Calculated properties

Zr3Ti2Pt3 (space group P63/mcm), neutral Ti vacancy (V_Ti), vs. pure elements, 32 atoms/cell; r²SCAN; defect formation enthalpy ΔHf 2.20 eV
In2GeSTe2 (space group P3m1), neutral In vacancy (V_In) (next to 3 S and 3 Te), 24 atoms per supercell; r²SCAN; electronic DOS in a window of about ±0.4 eV centered on the Fermi energy 0.241 states/eV per atom
Cd4ZnSe2Te3 (space group Imm2), neutral Cd vacancy (site 4 of 4), 30-atom cell, from the pure elements; N12 (remark: doubtful: it includes the strain energy of another functional's geometry); defect formation enthalpy ΔHf 2.80 eV
ordered Al0.5Ga0.5B2 (space group Immm); HSE (remark: doubtful: it includes the strain energy of another functional's geometry); E_mix (ref. AlB2 and GaB2, both P6/mmm) 15.64 meV/atom
Ca2Ru3O8 (space group C2/m); HISS (remark: doubtful: the run may have ended in a false, metastable or unconverged electronic or spin state); highest spin moment of any atom 0.675 μ_B
(11-20)-oriented MgLa2NbO6 surface (space group R-3), 5.7 Å slab; r²SCAN; calculated min. direct gap 0.230 eV
Cs2RbIn9 (space group I-4m2); LDA; calculated energy band gap 0.00 eV
Mg2CdZnO4 (space group P-4m2), neutral Zn vacancy (V_Zn), 32 atoms per supercell; GGA-PBEsol; total magnetization of the cell 2 μ_B; highest spin moment of any atom 0.390 μ_B
Ga4Se3S (space group Pmc21), neutral Ga vacancy (site 3 of 4), 32-atom cell; HSE06+D3(BJ); calculated energy of the lowest unoccupied state relative to the highest occupied state 0.000 eV
SnSb2Te4 (space group R-3m), Mo atom occupying a Sn lattice site (Mo_Sn), on 1 of 4 sublattice sites; rVV10 (remark: doubtful: the moment doesn't fit the electron count, so bands are partly filled on this k-mesh); total magnetization of the cell 2.598 μ_B; highest spin moment of any atom 2.125 μ_B
BaScAu (space group P4/nmm), (101) surface, 12.1 Å film; BEEF-vdW; electronic DOS in a window of about ±0.2 eV centered on the Fermi energy 1.477 states/eV per atom
Au4CuSn3 (space group P-6m2), neutral Cu antisite on the Sn site (Cu_Sn) (site 1 of 2), vs. pure elements, 32 atoms/cell; r²SCAN (remark: doubtful); defect formation enthalpy ΔHf 0.86 eV
(100)-oriented SrCa2Ga2 surface (space group P4/mbm), 12.3 Å slab; v2-sregTM; work function Φ 2.60 eV
YPo (space group Fm-3m), (001) surface, 9.4 Å film; r²SCAN; electronic DOS in a window of about ±0.2 eV centered on the Fermi energy 0.542 states/eV per atom
NiZnAs (space group P4/nmm); OFR2; calculated energy band gap 0.00 eV
MgHgZn$_2$Te$_4$ (space group I$\bar{4}$), boron substitutional on zinc (site 1 of 2), 1 in 8; HSE (remark: doubtful); energy of substitution 3.61 eV